Computed values

amorphous Ga₂O₃, Ga atom (bonded to 5 O; to 4 O without the defect; 2.85 Å from the defect) at interstitial H (charge -1; as a hydroxyl; nearest metals Ga at 2.4 Å, Ga at 2.5 Å, Ga at 2.6 Å, Ga at 2.6 Å and Ga at 2.9 Å)
functional: r2SCAN meta-GGA
remark: such values missed their lab check; a learned potential made the glass; metals trap two of the electrons; includes a lasting rearrangement of the glass; the sign means little, as η is near 1
⁷¹Ga quadrupole coupling C_Q (eQV_zz/h): 7.9 MHz
asymmetry ηQ of the quadrupole coupling tensor: 0.94

gallium zinc oxide (amorphous, 2 Ga per 1 Zn), Ga atom (bonded to 5 O; 2.45 Å from the defect) at interstitial H (charge +1; as a hydroxyl; nearest metals Zn at 2.4 Å, Ga at 2.4 Å, Ga at 2.6 Å, Zn at 2.6 Å and Ga at 2.8 Å)
functional: HSE06 on r²SCAN geometries
remark: such values missed their lab check; a learned potential made the glass; includes a lasting rearrangement of the glass
⁷¹Ga quadrupole coupling C_Q (eQV_zz/h): 6.1 MHz